Simulation summary

## BN2Ti4 (space group Cmcm, #63)
r²SCAN results
formation enthalpy: -1.42 eV per atom

## N6YZr4(154) surface (space group Cmcm, #63)
r²SCAN results
WF: 2.68 eV

## SiTeY2 (space group I4_1/amd, #141)
r²SCAN results
mean atomic volume: 27.5 A^3/atom

## B3Pd5(103) surface (space group I4/mcm, #140)
r²SCAN results
remark: perhaps lowered by a distortion
specific surface energy: 0.99 J m⁻²

## BaO7SrTa2 (space group Immm, #71)
HSE06 results
lattice contribution to the a-axis thermal conductivity at 300 K (HSE06 + BTE): 5.67 W/m·K
κL along b at 300 K (BTE, HSE06): 4.56 W/m·K
c-axis lattice thermal conductivity at 300 K from the Boltzmann transport equation with HSE06: 1.80 W/m·K
Λ at κ_cum/κL = 0.5 (HSE06 phonon BTE, 300 K): 10.8 nm
HSE06-BTE average κ_lat at 300 K with no isotope scattering: 4.02 W/m·K
fractional four-phonon scattering rate Γ4/Γ_tot of heat-carrying phonons at 300 K from the HSE06 Boltzmann transport equation (BTE): 7.7 %

## Hf4Se (space group I-42d, #122)
r²SCAN results
remark: only rough, in a semimetal
ωp,mid/ωp,max (principal values): 0.66

## Er3Au3Sb4 (space group I-43d)
HSE06 results
remark: 4f levels left out
computed direct gap Eg^dir: 1.17 eV

## Fe2Ge2Nd (space group I4/mmm, #139)
r2SCAN, with independent particles results
365 nm k value of the film: 2.00
365 nm refractive index (RI) of the film: 2.71

## N3Pr4 (space group R-3m, #166)
GGA-PBEsol results
formation enthalpy: -1.19 eV per atom

## orthorhombic La2O7Ti2 (space group Cmc2_1, #36)
r2SCAN+rVV10 results
density: 5.85 g cm⁻³
energy above the convex hull of competing phases: 6 meV atom⁻¹
cohesive energy per atom: 7.17 eV per atom
experiment: La2O7Ti2 (P21): density 5.6 g/cm³

## pyroxene-type BiGaO3
r2SCAN's bands fitted to HSE06's (with spin-orbit coupling) results
electronic band gap used (HSE06 hybrid functional, spin-orbit effects included): 2.96 eV

## Mg4SSe2Te (space group Pmn2_1, #31), temperature: 600, bands: hse06, carriers: holes, doping: 19
strained cells' stresses (r2SCAN) results
longitudinal (P-wave) modulus fed into AMSET: 71 GPa

## Bi5Cu4S10 (space group C2/m, #12)
r²SCAN results
density: 6.43 g cm⁻³
energy above the convex hull of competing phases: 7 meV atom⁻¹
cohesive energy per atom: 3.34 eV per atom
electronic density of states at the Fermi level N(EF): 0.38 per eV per atom
experiment: density 6.39 g/cm³ (single crystal, X-ray density, X-ray diffraction)

## O8SiSn3 (space group Immm, #71)
r²SCAN results
formation enthalpy: -2.03 eV per atom

## AgCu2PS4 (space group Pmn2_1, #31)
HSE06 results
formation enthalpy: -0.37 eV per atom

## Ni2Si2Zr (space group I4/mmm, #139)
r²SCAN results
total magnetic moment per atom: 0.00 μB/atom

## B2C2Tb(101) surface (space group P4/mbm, #127)
r²SCAN results
WF: 2.76 eV

## schafarzikite-type O4Sb2Zn
r2SCAN, of the electrons alone, at long wavelengths results
linear birefringence: 0.070
n: 2.122

## Al3RhTb2(10-11) surface (space group R-3m, #166)
r²SCAN results
specific surface energy: 1.49 J m⁻²

## Cr2N7Sr5 (space group P-1, #2)
r²SCAN results
computed VBM–CBM gap: 1.11 eV

## B2BaGa2O7 (space group Cmcm, #63)
r²SCAN results
κph,a (300 K, r2SCAN BTE): 3.50 W/m·K
component of the lattice thermal conductivity tensor along b at 300 K (DFT-r2SCAN, BTE): 4.17 W/m·K
κL,c(300 K) from DFT (r2SCAN) + phonon BTE: 4.64 W/m·K
Λ at κ_cum/κL = 0.5 (r2SCAN phonon BTE, 300 K): 36.1 nm
isotopically pure average lattice thermal conductivity at 300 K (r2SCAN, BTE): 4.14 W/m·K
four-phonon scattering rate of heat-carrying phonons normalized to their total rate at 300 K (Boltzmann equation, r2SCAN functional): 15.0 %

## B2Ir3(100) surface (space group Fdd2, #43)
r²SCAN results
WF: 5.51 eV

## LaCu3S3 (space group R-3), (11-23) surface
r²SCAN results
ionisation energy: 3.99 eV

## CuIIn2Se3 (space group Cm, #8), temperature: 300, mass of: I, mass: 19.0
Boltzmann equation in the hybrid HSE06, with I's mass set to 19 results
average lattice thermal conductivity at 300 K from the Boltzmann transport equation (HSE06, mass of one element changed): 3.24 W/m·K
κL along the highest-κL direction with one element's mass modified (BTE, HSE06, 300 K): 4.77 W/m·K
lattice thermal conductivity along the least conductive direction at 300 K (BTE, HSE06, atomic mass of one element changed): 2.20 W/m·K
lattice thermal conductivity anisotropy ratio κ_max/κ_min at 300 K (BTE, HSE06, one element's mass changed): 2.17
average isotopically pure lattice thermal conductivity at 300 K (BTE, HSE06, atomic mass of one element changed): 3.26 W/m·K
average phonon linewidth-to-frequency ratio at 300 K from the HSE06 Boltzmann transport equation with the mass of one element altered: 2.69 %